{"formula": "AlN", "case": "O–Li defect pair (O(N)–Li(Al)), charge 0, spin 1/2, about Cs symmetry, nucleus: Al with 4 N at 1.87 to 1.89 Å, 1.89 Å from the atom with the most spin", "xc": "DD-PBE0 on HSE06 geometries", "quadrupole coupling constant C_Q(²⁷Al) [MHz]": 3.77, "Voronoi spin population of the atom [electrons]": 0.001}